When the etch step (*Si)CF3 → *SiF + CF2(g) (CF2 leaving; once the site has reacted with 2 F2; C in place of the reacting Si atom) on Si(100)(2×1) with two F atoms per dimer (one on each Si) (1.18 nm² surface cell) is calculated with rev-vdW-DF2//r2SCAN+rVV10 (remark: r2SCAN+rVV10 missed its lab check on barriers; a lower path may exist; may include the relief of strain in an etched pit; other bonds change too; the saddle covers only part of the step), the reverse barrier (from an intermediate) is 1.26 eV.